binary-encounter-Bethe (BEB) theory on G0W0 levels//ωB97X-D3(BJ) predicts that gaseous Ir(O)H (name: hydridooxoiridium) (remark: not checked against measurements) has an electron-impact TICS at 70 eV of 8.64 Å², an electron-impact TICS at 100 eV of 8.49 Å², an electron-impact TICS at 200 eV of 6.93 Å², an electron-impact TICS at 500 eV of 4.19 Å² and an electron-impact TICS at 1000 eV of 2.57 Å².

PBEsol ΔSCF on r²SCAN+rVV10 geometries predicts that a Si atom (bonded to 3 H, and to Co and Si of the surface) of intact adsorbed SiH3 on bare CoSi2(111), ending in a Si-Co-Si trilayer (coverage 0.91 per nm²) (remark: its lab check passed, but had no case like this) has a Si 2p3/2 core-level binding energy (CLBE, Fermi-level reference, aligned to one measured peak) of 99.95 eV and a ΔBE(Si 2p3/2) vs. the substrate peak of 0.38 eV.